Computed values

compound & space group & case & theory & remark & hole effective mass m$_{h}$* harmonically averaged over directions [m0] \\
\hline
Pb2LuNbO6 & Fm-3m & - & PBE+rVV10L & doubtful & 1.663 \\
rhombohedral ordered RuGe$_{0.25}$Si$_{0.75}$ & #146 & - & r²SCAN & doubtful: the gap is so narrow that the bands may be inverted & 1.234 \\
ScIn3O6 & Cm & - & optB86b-vdW & doubtful & 2.232 \\
gallium monotelluride & - & nanosheet & revTPSS & doubtful & 2.102 \\